{"formula": "weberite-type Y3TaO7", "sg": "C2221", "xc": "r²SCAN shifted to the HSE06 gap", "refractive index for 589 nm light polarised parallel to the a-axis": 2.04, "b-axis refractive index at 589 nm": 2.04, "refractive index along the c axis at 589 nm": 1.98}
{"formula": "PuCl3", "sg": "R-3", "xc": "r²SCAN+rVV10 shifted to the HSE06 gap", "index of refraction at 589 nm for light polarized perpendicular to the c-axis": 1.78, "refractive index along the c axis at 589 nm": 1.69}
{"formula": "Na2LiPdF6", "sg": "P21/c", "xc": "r²SCAN shifted to the HSE06 gap", "refractive index n at 5° from [100] (λ = 589 nm)": 1.59, "b-axis refractive index at 589 nm": 1.62, "index of refraction at 589 nm almost perpendicular to the ab-plane": 1.64}
{"formula": "Ba2LaCu2NbO8", "sg": "I4/mcm", "xc": "r²SCAN shifted to the HSE06 gap", "index of refraction at 589 nm for light polarized perpendicular to the c-axis": 2.53, "refractive index along the c axis at 589 nm": 2.15}
{"formula": "C13H7F4N", "sg": "P21", "xc": "r²SCAN+rVV10 shifted to the HSE06 gap", "b-axis refractive index at 589 nm": 1.57, "RI at 589 nm (almost normal to the bc plane)": 1.87, "index of refraction at 589 nm for light polarized 3° from the c-axis": 2.30}
{"formula": "MgCdTe2", "sg": "P-4m2", "xc": "r²SCAN+rVV10 shifted to the HSE06 gap", "index of refraction at 589 nm for light polarized perpendicular to the c-axis": 2.69, "refractive index along the c axis at 589 nm": 2.68}
{"formula": "BaPuO4(OH)·H2O", "sg": "P-1", "xc": "r²SCAN shifted to the HSE06 gap", "n(589 nm) at 57° from the b axis": 1.81, "n(589 nm) at 37° from the b axis": 1.99, "refractive index n at 18° from [100] (λ = 589 nm)": 2.07}
{"formula": "Na2MgSn", "sg": "P63/mmc", "xc": "r²SCAN shifted to the HSE06 gap", "index of refraction at 589 nm for light polarized perpendicular to the c-axis": 4.94, "refractive index along the c axis at 589 nm": 3.31}
{"formula": "KLuS2", "sg": "P63/mmc", "xc": "r²SCAN+rVV10 shifted to the HSE06 gap", "index of refraction at 589 nm for light polarized perpendicular to the c-axis": 2.30, "refractive index along the c axis at 589 nm": 2.19}
{"formula": "Bi2InO4Cl", "sg": "P4/mmm", "xc": "r²SCAN shifted to the HSE06 gap", "index of refraction at 589 nm for light polarized perpendicular to the c-axis": 2.34, "refractive index along the c axis at 589 nm": 2.26}
{"formula": "SrTiGeO5", "sg": "C2/c", "xc": "r²SCAN shifted to the HSE06 gap", "RI at 589 nm (almost normal to the bc plane)": 1.96, "b-axis refractive index at 589 nm": 1.98, "index of refraction at 589 nm for light polarized 3° from the c-axis": 2.16}
{"formula": "Fr2Sn(NH2)6", "sg": "P-3", "xc": "r²SCAN shifted to the HSE06 gap", "index of refraction at 589 nm for light polarized perpendicular to the c-axis": 1.77, "refractive index along the c axis at 589 nm": 1.72}
{"formula": "Cs3Sc3SnS8", "sg": "R-3m", "xc": "r²SCAN+rVV10 shifted to the HSE06 gap", "index of refraction at 589 nm for light polarized perpendicular to the c-axis": 2.50, "refractive index along the c axis at 589 nm": 2.31}
{"formula": "K2LiGaSb2", "sg": "Ibam", "xc": "r²SCAN+rVV10 shifted to the HSE06 gap", "refractive index for 589 nm light polarised parallel to the a-axis": 3.55, "b-axis refractive index at 589 nm": 3.20, "refractive index along the c axis at 589 nm": 3.92}
{"formula": "RbCd2PuCl8", "sg": "P-1", "xc": "r²SCAN+rVV10 shifted to the HSE06 gap", "refractive index n at 19° from [100] (λ = 589 nm)": 1.68, "n(589 nm) at 46° from the b axis": 1.71, "index of refraction at 589 nm for light polarized 43° from the c-axis": 1.73}
{"formula": "AlV3O6", "sg": "C2", "xc": "r²SCAN+U shifted to the HSE06 gap", "index of refraction at 589 nm for light polarized 39° from the c-axis": 1.78, "refractive index n at 39° from [100] (λ = 589 nm)": 2.37, "b-axis refractive index at 589 nm": 2.40}